Ba3GeTeS4 (Pnma): theory against experiment

### Band gap
| source | value | notes |
|---|---|---|
| HSEsol | 2.84 eV | calculated |
| expt. | 2.5 eV | orthorhombic |